Calculations on the 197Au Mössbauer parameters of orthorhombic NbPd2Au in Pmmn, no. 59 with r2SCAN yield a quadrupole splitting (QS) at the Au site of 1.42 mm/s, an electric field gradient Vzz at Au of 12.6 ×10²¹ V/m² and a ηQ(Au) of 0.61.
With r2SCAN, we obtain for the 193Ir Mössbauer parameters of monoclinic Sc3IrC4 in C2/m, no. 12 a quadrupole splitting (QS) at the Ir site of 2.70 mm/s, an electric field gradient Vzz at Ir of 17.2 ×10²¹ V/m² and a ηQ(Ir) of 0.31.
Calculations on the 193Ir Mössbauer parameters of tetragonal RhSnIrO6 in P4_2nm, no. 102 with r2SCAN yield a quadrupole splitting (QS) at the Ir site of -2.76 mm/s, an electric field gradient Vzz at Ir of -16.0 ×10²¹ V/m² and a ηQ(Ir) of 0.87.
With r2SCAN, we obtain for the 197Au Mössbauer parameters of orthorhombic Y5IrAu2 in Pbam, no. 55 a quadrupole splitting (QS) at the Au site of -2.95 mm/s, an electric field gradient Vzz at Au of -26.9 ×10²¹ V/m² and a ηQ(Au) of 0.46.
Calculations on the 197Au Mössbauer parameters of rhombohedral BaPdAu2 in R-3m, no. 166 with r2SCAN yield a quadrupole splitting (QS) at the Au site of 3.37 mm/s, an electric field gradient Vzz at Au of 31.8 ×10²¹ V/m² and a ηQ(Au) of 0.00.
Calculations on the 193Ir Mössbauer parameters of monoclinic SrIrIn in C2/m, no. 12 with r2SCAN yield a quadrupole splitting (QS) at the Ir site of 0.81 mm/s, an electric field gradient Vzz at Ir of 5.16 ×10²¹ V/m² and a ηQ(Ir) of 0.33.
Calculations on the 119Sn Mössbauer parameters of tetragonal Y5SnSi2 in I4/mcm, no. 140 with r2SCAN yield a quadrupole splitting (QS) at the Sn site of 0.00 mm/s and an electric field gradient Vzz at Sn of 0.02 ×10²¹ V/m².
With r2SCAN, we obtain for the 197Au Mössbauer parameters of trigonal SrCaAu2Zn2 in P-3m1, no. 164 a quadrupole splitting (QS) at the Au site of 2.53 mm/s, an electric field gradient Vzz at Au of 23.8 ×10²¹ V/m² and a ηQ(Au) of 0.00.
Calculations on the 193Ir Mössbauer parameters of tetragonal BaCaIr2N2 in P-4m2, no. 115 with r2SCAN yield a quadrupole splitting (QS) at the Ir site of -8.42 mm/s, an electric field gradient Vzz at Ir of -54.6 ×10²¹ V/m² and a ηQ(Ir) of 0.05.
With r2SCAN, we obtain for the 193Ir Mössbauer parameters of tetragonal SrIrPdIn2 in P4/nmm, no. 129 a quadrupole splitting (QS) at the Ir site of -1.28 mm/s, an electric field gradient Vzz at Ir of -8.33 ×10²¹ V/m² and a ηQ(Ir) of 0.00.
Calculations on the 197Au Mössbauer spectrum of YSc2AuC in P4/mmm with r2SCAN yield a quadrupole splitting (QS) at the Au site of -3.09 mm/s, an electric field gradient Vzz at Au of -29.2 ×10²¹ V/m² and a ηQ(Au) of 0.00.
With r2SCAN, we obtain for the 197Au Mössbauer parameters of orthorhombic Sr2AuAl3 in Fmmm, no. 69 a quadrupole splitting (QS) at the Au site of 4.88 mm/s, an electric field gradient Vzz at Au of 46.0 ×10²¹ V/m² and a ηQ(Au) of 0.04.
Calculations on the 197Au Mössbauer parameters of rhombohedral PdPt2Au in R-3m, no. 166 with r2SCAN yield a quadrupole splitting (QS) at the Au site of -0.02 mm/s, an electric field gradient Vzz at Au of -0.148 ×10²¹ V/m² and a ηQ(Au) of 0.00.
With r2SCAN, we obtain for the 197Au Mössbauer parameters of tetragonal BaMg4Au4 in P4_2/nmc, no. 137 a quadrupole splitting (QS) at the Au site of -2.09 mm/s, an electric field gradient Vzz at Au of -18.4 ×10²¹ V/m² and a ηQ(Au) of 0.67.
Calculations on the 197Au Mössbauer parameters of rhombohedral Sc4Pd2AuGa in R-3m, no. 166 with r2SCAN yield a quadrupole splitting (QS) at the Au site of 0.02 mm/s, an electric field gradient Vzz at Au of 0.181 ×10²¹ V/m² and a ηQ(Au) of 0.00.
With r2SCAN, we obtain for the 197Au Mössbauer parameters of tetragonal Ca2Pd3AuAs4 in P-4m2, no. 115 a quadrupole splitting (QS) at the Au site of -0.09 mm/s, an electric field gradient Vzz at Au of -0.86 ×10²¹ V/m² and a ηQ(Au) of 0.00.